{"formula": "gas-phase dissociative ionization e⁻ + ZnMe(OCH2CF3) → ZnMe⁺ + OCH2CF3 + 2 e⁻", "xc": "ωB97M-V//ωB97X-D3(BJ)", "remark": "not checked against measurements", "0 K thermochemical limit for the reaction [eV]": 11.24}
{"formula": "SnS-structured SnS in the monolayer limit", "case": "at -2% biaxial strain, relaxed from a polar start", "xc": "HSE06 on r2SCAN+rVV10 geometries", "remark": "not checked against measurements", "calculated band gap [eV]": 2.0}
{"formula": "the gas-phase reaction Ba(OAc)2 → Ba(OAc) + OAc", "xc": "PBE0-D3(BJ)", "remark": "not checked against measurements", "enthalpy of bond dissociation at 298 K [kJ/mol]": 497.7, "entropy of reaction, ΔS_rxn (T = 298 K, P = 1 bar) [J/(mol K)]": 158}
{"formula": "Ta₂O₅ with an amorphous structure", "case": "reaction Ta-O + NH3 → Ta-NH2 + H-O of one molecule with one Ta-O bond, at one 1.92 Å bond picked for a low product, with the attacked Ta bonded to 5 O, and the leaving O to 2 Ta at an angle of 153° to the bond", "xc": "r2SCAN+rVV10", "remark": "barely checked against measurements; a learned potential made the glass; probably about 0.2 eV too low, to judge by coupled cluster on molecules; the search is unsure in glasses with a metal; the attacked bond doesn't fully break", "saddle-point energy (isolated molecule + pristine glass taken as zero) [eV]": 0.90, "activation energy Ea from the lowest-energy pre-reaction state at the bond [eV]": 1.71}
{"formula": "sapphire (Al₂O₃)", "case": "v_O-F_O, charge 0, spin 1/2, about C1 symmetry, nucleus: Al with 4 O at 1.84 to 1.97 Å and 1 F at 2.07 Å, 2.62 Å from the atom with the most spin", "xc": "DD-PBE0 on HSE06 geometries", "remark": "the sign means little, as η is near 1", "quadrupole coupling constant CQ(²⁷Al) [MHz]": -11.4}
{"formula": "zinc-blende AlAs", "case": "Ag_Al defect", "xc": "r2SCAN with HSE06 band edges", "highest stable charge state [e]": 0.00, "lower end of the stable charge-state range [e]": -2}
{"formula": "amorphous In-Ga-Zn-O (In:Ga:Zn = 3:1:1)", "case": "O vacancy (charge +1; the missing O was bonded to 2 In and 1 Ga; nearest metals In at 1.7 Å, Ga at 2.0 Å, In at 2.3 Å, In at 3.0 Å and In at 3.4 Å)", "xc": "HSE06", "remark": "not checked against measurements; a learned potential made the glass; it may ionize in a larger cell", "energy above the average of the two neighbouring charge states (positive values indicate a form that is never stable) [eV]": 0.84}
{"formula": "an interstitial N2 molecule in amorphous In-Ga oxide (In:Ga = 1:5)", "case": "charge 0, as an N2 molecule, with N bonded to no metal, and N bonded to no metal", "xc": "r2SCAN", "remark": "a learned potential made the glass", "distance between the two bonded nitrogen atoms [Å]": 1.097, "highest defect-mode frequency in the harmonic, fixed-host approximation [cm-1]": 2348, "average partial charge of that nitrogen from Bader analysis [e]": -0.07}
{"formula": "melt-quenched amorphous InGaZnO₄ (quench rate 3 K/ps)", "case": "nearest metal to an H on metal at an O vacancy holding one H (charge +1)", "xc": "r2SCAN", "remark": "such values missed their lab check; a learned potential made the glass; most sites include a lasting rearrangement of the glass", "mean abs(C_Q) of ⁷¹Ga for 9 sites with Ga as that atom [MHz]": 16.5, "smallest magnitude of the ⁷¹Ga quadrupole coupling constant C_Q over 9 sites where the metal is Ga [MHz]": 10.0, "absolute ⁷¹Ga C_Q (highest of 9 sites where that metal is Ga) [MHz]": 21.8, "1σ site-to-site scatter of the unsigned ⁷¹Ga quadrupole coupling C_Q (e²qQ/h) for 9 sites where the atom in question is Ga [MHz]": 3.8}
{"formula": "Si(110) with a monolayer of H (one on each outermost Si atom)", "case": "etch step (*Si)(*SiH)SiF2 + HF(g) + HF(g) → (*SiH)SiF3 + *SiH + HF(g) (HF breaking the Si-Si back bond, with a second HF as the proton's relay; once the site has reacted with 1 HF), 1.25 nm² cell", "xc": "transition-state theory on r2SCAN+rVV10", "remark": "this method missed its lab check on barriers; a higher saddle may lie on the way", "common logarithm of the rate coefficient in s⁻¹ for crossing the barrier from the adsorbed state at 25 °C": -8.4, "common logarithm of the rate coefficient in s⁻¹ for crossing the barrier from the adsorbed state at 250 °C": 0.5, "common logarithm of the rate coefficient in s⁻¹ for crossing the barrier from the adsorbed state at 600 °C": 5.2}
{"formula": "β-Si₃N₄", "case": "Sc_Si defect", "xc": "r2SCAN with HSE06 band edges + a polaron self-interaction correction", "remark": "less sure for a partly filled d or f shell; the host's gap may be too narrow; this method missed its lab check", "(0/1-) thermodynamic transition level above the valence band edge [eV]": 0.95, "(0/1-) thermodynamic transition level below the conduction band edge [eV]": 4.82}
{"formula": "an O vacancy with added 2 H near the interface of amorphous HfO2 on monolayer WSe2", "case": "2.0 Å into the amorphous HfO2 from interface 1", "xc": "r2SCAN+rVV10", "remark": "one site in one model; the same calculation in HSE06 missed its lab check", "(+2/0) charge transition level above the VBM of monolayer WSe₂ [eV]": 0.86}
{"formula": "tetragonal Ti₂N", "sg": "P4₂/mnm", "case": "Co hopping between interstitial positions", "xc": "r2SCAN", "local magnetic moment on Co in the most stable configuration [μ_B]": 0.0, "ΔV_rel (ground state) [Å^3]": 9.3, "nearest cobalt-titanium separation in the lowest-energy state [Å]": 2.15, "nearest cobalt-nitrogen separation in the lowest-energy state [Å]": 2.60}
{"formula": "thermal ALD of Ru on Ru(0001) using Ru(DMPD)(EtCp) followed by O₂", "case": "doses: 10 Pa for 2 s then 100 Pa for 10 s, with 5 s purges, dmpd: 2,4-dimethylpentadienyl", "xc": "a mean-field microkinetic model on RPBE//rev-vdW-DF2 (worse than guessing on published processes)", "remark": "this model missed its lab check; the model has no sink for the precursor's carbon, so any that stays limits growth; no growth of Ru, with solid RuO2 favoured; that may be false, as this functional puts deposition too far uphill", "net number of Ru atoms deposited per unit area per cycle at 100 °C [atoms/nm²]": 0.00, "net number of Ru atoms deposited per unit area per cycle at 200 °C [atoms/nm²]": 0.00, "net number of Ru atoms deposited per unit area per cycle at 300 °C [atoms/nm²]": 0.00}
{"formula": "H-covered Si(001)-2×1, with one P atom in the nearest like top site that isn't bonded to the site", "case": "reaction H* + H* → H2(g) (recombinative desorption) at neighbouring atoms of two dimers in one row (Si-H and Si-H), no H on P, 2.36 nm² cell", "xc": "HSE06-D3(BJ)//r2SCAN+rVV10", "remark": "r2SCAN+rVV10 missed its lab check on barriers", "Ea [eV]": 2.32, "energy barrier of the reverse surface reaction, from adsorbed products [eV]": 0.07, "overall barrier height, largest energy difference between any state and a later, higher one, counting desorption [eV]": 2.32}
{"formula": "gas-phase reaction Si(OCH3)3(CH2CH2CH3) + SiH3OH → Si(OCH3)2(OSiH3)(CH2CH2CH3) + CH3OH", "case": "second reactant: a molecular model of a lone silanol, in its smallest model; surface modeled: silica", "xc": "PW6B95-D3(BJ)//ωB97X-D3(BJ)", "remark": "not checked against measurements", "singlet TS enthalpy relative to isolated reactants (T = 298 K) [kJ/mol]": 72.5}
{"formula": "anatase cell of 16 TiO₂ units with 1 of its titanium atoms replaced by germanium", "case": "stress-free, space group P-4m2", "xc": "HSE06 on r2SCAN+rVV10 geometries", "remark": "not checked against measurements", "calculated band gap [eV]": 3.7}
{"formula": "gas-phase dissociation Al(CH2Ph)Cl2⁺ → Al(CH2Ph)Cl⁺ (rearranged) + Cl", "xc": "ωB97M-V//ωB97X-D3(BJ)", "remark": "not checked against measurements", "fragmentation energy at 0 K [eV]": 3.19}
{"formula": "anatase TiO2", "sg": "I41/amd", "case": "Ni on Ti's site, in its lowest form at each charge", "xc": "HSE06", "remark": "not checked against measurements", "ΔV_rel (q = -1, EF = EV) [Å^3]": -1.8, "V_rel (q = -1, EF = CBM) [Å^3]": -1.6}
{"formula": "InAs (F-43m) with Ge on 3.12% of the In sites (5.6×10²⁰ cm⁻³)", "case": "periodic array of neutral dopants, at the undoped r2SCAN+rVV10 lattice, no spin-orbit coupling", "xc": "LAK on r2SCAN geometries", "remark": "not checked against measurements", "change in energy on doping of the lowest level arising from the conduction band edge splitting [eV]": -0.191, "spectral weight carried by the lowest level arising from the conduction-band-edge splitting [%]": 86, "conduction band edge shift ΔEc on doping (second-lowest split level) [eV]": 0.634, "CB-edge spectral weight in the 2nd-lowest split level [%]": 11}
{"formula": "interstitial Ru in amorphous ZrO₂", "case": "charge 0, mean over cells", "xc": "r2SCAN", "remark": "a learned potential made the glass", "Bader charge of Ru in the initial-state minimum before the hop [e]": 0.34, "net magnetic moment (spin) before the hop [μ_B]": 0, "nearest-neighbor distance of Ru in the initial state of migration [Å]": 2.07, "elastic strain energy of the glass network at the start of migration [eV]": 1.20}
{"formula": "bare TiSi₂ (001) substrate (C54 phase)", "case": "surface Si atom (bonded to Ti, and to 2 O of the adsorbate; 0.7 Å above the adsorbate-free surface's top heavy atom) beside reacted RuO4 (split into O3Ru (on Si and Ti) and O (on Si and Ti)), coverage 0.64 per nm²", "xc": "r2SCAN ΔSCF on r2SCAN+rVV10 geometries", "remark": "its lab check passed, but had no case like this; the thin slab distorts; the surface is metastable, as it has a lower form; other products may be lower", "Si 2p3/2 core-electron binding energy (CEBE) from EF on a scale anchored to one measured line [eV]": 100.27, "binding energy offset of the silicon 2p3/2 photoemission peak from the substrate's own peak [eV]": 1.29, "initial-state term of ΔEB(Si 2p3/2) relative to the substrate line [eV]": 0.93, "final-state contribution to the Si 2p3/2 core-level shift relative to the substrate peak [eV]": 0.36}
{"formula": "non-crystalline SiO₂ with 1 mol of OH per 6 mol of Si (simulation cell Si₃₆O₇₅H₆)", "case": "reaction Si-O + NH3 → Si-NH2 + H-O of one molecule with one Si-O bond, at one 1.61 Å bond picked as typical, with the attacked Si bonded to 4 O, and the leaving O to 2 Si at an angle of 134° to the bond", "xc": "r2SCAN+rVV10", "remark": "not checked against measurements; the glass is a bond-switching model", "pre-reaction complex (PRC) formation energy from the free gas molecule and the empty glass host [eV]": -0.42}
{"formula": "the gas-phase reaction Rh(MeCp)(cod) → Rh(MeCp) + cod", "case": "cod: 1,5-cyclooctadiene", "xc": "a collision-limit estimate on CCSD(T)//PBE0-D3(BJ)", "remark": "not checked against measurements", "upper bound on log10(k∞/s⁻¹) at 200 °C": -22.0, "upper bound on log10(k∞/s⁻¹) at 300 °C": -14.4, "upper bound on log10(k∞/s⁻¹) at 400 °C": -9.1}
{"formula": "gas-phase ion-pair formation e⁻ + Si(nBu)Cl2 → Si(nBu)Cl⁺ + Cl⁻ + e⁻", "xc": "r2SCAN-D4//ωB97X-D3(BJ)", "remark": "not checked against measurements", "0 K thermochemical limit for the reaction [eV]": 7.67}
{"formula": "outward diffusion of S at the Ni/Si-terminated NiSi(111) surface", "case": "axes b < a < c, 1.3 S atoms/nm², from its most stable site up to 2.15 Å deep to that on the surface", "xc": "BEEF-vdW on rescaled rev-vdW-DF2 geometries", "remark": "not checked against measurements; a whole plane shifted sideways, so it may depend on the slab's size; metastable, as a structure with a displaced host atom lies over 1 eV lower; the saddle leads to a state with a displaced host atom", "energy barrier for the entire pathway, neglecting zero-point vibrational energy [eV]": 0.03}
{"formula": "free-standing (100) slab of monoclinic (P21/c) HfO₂ with 6 cation layers", "case": "at -3% biaxial strain, bare", "xc": "r2SCAN+rVV10", "remark": "not checked against measurements; the k-mesh can miss a band edge", "VBM depth below the mean vacuum level of the two faces [eV]": 7.61, "electron affinity χ (two-surface average) [eV]": 3.15, "calculated band gap (counting any surface states) [eV]": 4.5}
{"formula": "a Si vacancy with added 2 H near the interface of HfO2/SiO2 on Si0.75Ge0.25(001) strained to Si", "case": "3.1 Å into the Si0.75Ge0.25 from interface 1, the upper (001) face of Si0.75Ge0.25 against SiO2", "xc": "HSE06", "remark": "one site in one model; the defect moves or rebonds away from this site; an unsure charge correction; not checked against measurements", "passivation reaction energy Er (products minus reactants) using H₂ molecules as the reference, with the Fermi level halfway between the Si₀.₇₅Ge₀.₂₅ band edges [eV]": 2.14}
{"formula": "a single Ir adatom on Cu(110) under 1.5% of biaxial tension", "xc": "r2SCAN+rVV10", "remark": "the adatom is metastable, as it's lower once it enters or rearranges the surface", "energy change on exchange with a surface atom [eV]": -0.672}
{"formula": "gaseous Ti(NEt2)2⁻", "case": "doublet, anion of: bis(diethylamido)titanium", "xc": "PBE0-D3(BJ)//ωB97X-D3(BJ)", "quartet–doublet electronic energy gap (EQ − ED) [eV]": 0.12}
{"formula": "Kr + Os system (two neutral atoms in free space)", "case": "lowest electronic state found, relative to the separate atoms", "xc": "scalar-relativistic PBE0", "remark": "not checked against measurements; lacks spin-orbit coupling, which matters here", "pair potential V(r) at r = 1.1 Å [eV]": 142.8, "pair potential V(r) at r = 1.2 Å [eV]": 91.56, "pair potential V(r) at r = 1.3 Å [eV]": 59.37, "pair potential V(r) at r = 1.4 Å [eV]": 38.82, "pair potential V(r) at r = 1.5 Å [eV]": 25.54, "pair potential V(r) at r = 1.6 Å [eV]": 16.93}
{"formula": "bare Co(0001) slab", "case": "reaction MoO2Cl2 → MoO2Cl* + Cl* at a full inhibitor layer of 3-hexyne (bound by hexyne → C6H9* + ½ H2; 3.4 per nm²), less one molecule per cell,, 1.47 nm² cell, gas at 10 Pa", "xc": "transition-state theory on r2SCAN+rVV10", "remark": "not checked against measurements; from a constrained structure, not a true saddle; the reference layer relaxed to a lower form; with estimated vibrations", "Arrhenius activation energy for reaction from the adsorbed state (400 °C) [eV]": 0.02, "log10 of the pre-exponential factor for the reaction from the adsorbed state in s⁻¹ at 400 °C": 13.2, "lg(k/s⁻¹) for the reaction starting from the adsorbed state, 400 °C": 13.1, "log10(k_rev/s⁻¹) at 400 °C": 12.6, "log10 of the forward rate per site in s⁻¹ at 400 °C, ignoring the reverse reaction": 4.2}